First-principles data

1. Ga$_2$NiHf$_6$ (space group P-62m, hexagonal): PET-OMat-S (machine-learned potential) bulk modulus 115 GPa
2. H$_3$F$_2$ (space group P1, triclinic), 4.5 GPa: TASK computed band gap 12.39 eV
3. delafossite CoPdO$_2$: r2SCAN meta-GGA lowest optical phonon at the zone centre (negative if imaginary) 162.2 cm⁻¹
4. BiMn$_3$I$_3$ (space group Pm, monoclinic), using the Zn$_3$BiI$_3$ cell parameters: PBEsol+DMFT largest lasting moment of a d shell in the paramagnet 4.849 μB, largest instantaneous moment of a d shell 4.865 μB
5. Y$_2$LuLaO$_6$ (space group Pm, monoclinic), under uniaxial strain of +1% in the [100] direction: r2SCAN+rVV10+SOC energy relative to the unstrained cell 0.538 meV/atom, uniaxial stress, positive in tension 1.242 GPa
6. ZrCaK$_2$S$_4$ (space group P2/m, monoclinic): DFT (PBEsol) volume 24.0 Å³/atom
7. NbWSi$_4$ (space group P4/nmm, tetragonal): r2SCAN+SOC density of states within about 0.4 eV of the Fermi level 0.217 states/eV per atom
8. Ga$_5$CuZr$_3$ (space group P-62m, hexagonal): DFT (PBEsol) phonon-limited resistivity at 300 K 113.5 μΩ cm
9. InB$_3$AsBi$_3$ (space group Amm2, orthorhombic): HSE06 hybrid DFT energy of formation 0.59 eV/atom
10. TiMoS4 (space group R3m), -2.4% uniaxial strain along [1-100]: GFN1-xTB (tight binding) (remark: doubtful: it relaxed to a cell whose proportions differ from the given one's by over 8%) energy relative to the unstrained cell 3.876 meV/atom, uniaxial stress, positive in tension -3.052 GPa
11. Mo$_2$ZrO$_8$ (space group C2/c, monoclinic), under uniaxial strain of -0.8% in the [010] direction: DFT (PBEsol) energy relative to the unstrained cell 0.137 meV/atom, uniaxial stress, positive in tension -0.439 GPa
12. triclinic Ca2 La1 O6 Ru1 (space group No. 2), using the Ba₂LaRuO₆ cell parameters: DFT-LDA net moment 0.30 μB/atom
13. ordered Cd$_{0.75}$Zn$_{0.25}$Se (space group I-42m, tetragonal): r2SCAN meta-GGA lowest optical phonon at the zone centre (negative if imaginary) 46.64 cm⁻¹
14. Al$_3$NP$_2$ (space group Imm2, orthorhombic), 20 GPa: r2SCAN meta-GGA (remark: without LO-TO splitting) top optical phonon 785 cm-1
15. HfSr$_2$O$_4$ (space group Pbam, orthorhombic): SevenNet-l3i5+D3(BJ) (machine-learned potential) volume 14.8 Å³/atom
16. SrCdSn (space group P63mc): HSE06 hybrid DFT density of states within about 0.2 eV of the Fermi level 0.051 states/eV per atom
17. Zn$_3$PbTe$_4$ (space group P-43m, cubic): optB88-vdW (remark: doubtful: the pseudopotential, basis or grid may have caused an error; without LO-TO splitting) top optical phonon 159 cm-1
18. Ca2CdTeO6 (space group R3): SevenNet-l3i5+D3(BJ) (machine-learned potential) (remark: without LO-TO splitting) top optical phonon 678 cm-1
19. FeNi2ZnN (space group P4/mmm): PBEsol+DMFT largest lasting moment of a d shell in the paramagnet 1.826 μB, largest instantaneous moment of a d shell 2.296 μB
20. GeSi7C2 (space group R3m), -1% biaxial strain in the (0001) plane: AM05 density of states within about 0.2 eV of the Fermi level 0.131 states/eV per atom
21. Cd5ZnS4Te2 (space group P3m1): DFT (PBEsol) energy of formation -0.51 eV/atom
22. NaAlSnS4 (space group I-4): DFT (PBEsol) elastic constant C33 21.38 GPa, elastic constant C44 13.92 GPa, Poisson's ratio (Hill average) 0.291, longitudinal speed of sound in a polycrystal 3.536 km/s, transverse speed of sound in a polycrystal 1.921 km/s, elastic Debye temperature 217.5 K
23. ordered Mg$_{0.75}$Zn$_{0.25}$O (space group Pm-3m, cubic): SCAN+rVV10 volume 9.3 Å³/atom
24. CuSr$_2$LiO$_4$ (space group P4/mmm, tetragonal): HSE06 hybrid DFT volume 13.1 Å³/atom